Calculated properties

formula, symmetry, theory, result
hexagonal intermetallic YAuSn, "P63mc, No. 186", r2SCAN meta-GGA, "ħω_p,a 1.8 eV; c-axis plasma frequency 1.0 eV"
L12 Ni3Sn, Pm-3m, PBEsol+SOC, plasma frequency ωp 1.7 eV; rms Fermi velocity 0.13 ×10⁶ m/s; logarithmic average phonon frequency ω_log 15 meV; λ-weighted rms phonon frequency √⟨ω²⟩ 18 meV; λ⟨ω²⟩ 34 meV²; phonon energy at which the cumulative electron-phonon coupling λ(ω) reaches half its total 17 meV
hexagonal intermetallic YPtIn, "P-62m, No. 189", r2SCAN meta-GGA, "ħω_p,a 3.2 eV; c-axis plasma frequency 5.2 eV"
hexagonal hafnium iodide HfI3, "P63/mcm, No. 193", PBEsol+SOC, "ħω_p,a 1.1 eV; c-axis plasma frequency 3.6 eV"
orthorhombic Cu2GeTe3, "Imm2, No. 44", PBEsol+SOC, "ħω_p,a 1.7 eV; plasma frequency along the b axis 1.4 eV; c-axis plasma frequency 1.4 eV"
CaBe2Ge2-type GdIr2Si2, -, DFT (PBEsol), plasma energy ħω_p per spin 2.7 eV; density of states at the Fermi level per spin 0.26 per eV per atom; λep in each spin channel 0.58; transport e-ph coupling strength for each spin direction 0.61
NiAs-type IrSb, -, PBEsol+SOC, plasma frequency ωp 6.2 eV; rms Fermi velocity 0.75 ×10⁶ m/s; N_↑(EF) + N_↓(EF) 0.50 per eV per atom; λe-ph 0.95; transport e-ph coupling strength (λtr) 0.95; phonon energy at which the cumulative transport electron-phonon coupling reaches half its total 6.8 meV
Heusler ScNi2Sn, Fm-3m, PBEsol+SOC, plasma frequency ωp 3.9 eV; rms Fermi velocity 0.37 ×10⁶ m/s; N_↑(EF) + N_↓(EF) 0.63 per eV per atom; λe-ph 0.49; transport e-ph coupling strength (λtr) 0.59; phonon energy at which the cumulative transport electron-phonon coupling reaches half its total 11 meV
orthorhombic lithium nitride LiN, "Immm, No. 71", r2SCAN meta-GGA, "ħω_p,a 5.9 eV; plasma frequency along the b axis 2.1 eV; c-axis plasma frequency 2.2 eV"
L1₁-ordered PtCu, -, r2SCAN meta-GGA, "ħω_p,a 8.0 eV; c-axis plasma frequency 5.0 eV"
filled skutterudite LaPt4Ge12, -, r2SCAN meta-GGA, plasma frequency ωp 3.6 eV; rms Fermi velocity 0.37 ×10⁶ m/s; N_↑(EF) + N_↓(EF) 0.71 per eV per atom; λe-ph 1.24; transport e-ph coupling strength (λtr) 1.21; phonon energy at which the cumulative transport electron-phonon coupling reaches half its total 13 meV
YIrAl5, P4/mmm, PBEsol+SOC, plasma frequency ωp 4.6 eV; rms Fermi velocity 0.75 ×10⁶ m/s; N_↑(EF) + N_↓(EF) 0.25 per eV per atom; λe-ph 0.25; transport e-ph coupling strength (λtr) 0.25; phonon energy at which the cumulative transport electron-phonon coupling reaches half its total 20 meV
hexagonal titanium arsenide TiAs, "P63/mmc, No. 194", r2SCAN meta-GGA, plasma frequency ωp 2.6 eV; rms Fermi velocity 0.31 ×10⁶ m/s; N_↑(EF) + N_↓(EF) 0.47 per eV per atom; λe-ph 0.19; transport e-ph coupling strength (λtr) 0.24; phonon energy at which the cumulative transport electron-phonon coupling reaches half its total 26 meV
tetragonal intermetallic MgNb3Ru4, "I4/mmm, No. 139", r2SCAN meta-GGA, "ħω_p,a 3.8 eV; c-axis plasma frequency 2.4 eV"
LaAl2Ge2, P-3m1, r2SCAN meta-GGA, plasma frequency ωp 4.4 eV; rms Fermi velocity 0.69 ×10⁶ m/s; N_↑(EF) + N_↓(EF) 0.35 per eV per atom; λe-ph 0.38; transport e-ph coupling strength (λtr) 0.41; phonon energy at which the cumulative transport electron-phonon coupling reaches half its total 14 meV
tetragonal tantalum selenide Ta5Se2, "I4/mmm, No. 139", PBEsol+SOC, plasma frequency ωp 3.6 eV; rms Fermi velocity 0.39 ×10⁶ m/s; logarithmic average phonon frequency ω_log 12 meV; λ-weighted rms phonon frequency √⟨ω²⟩ 15 meV; λ⟨ω²⟩ 120 meV²; phonon energy at which the cumulative electron-phonon coupling λ(ω) reaches half its total 13 meV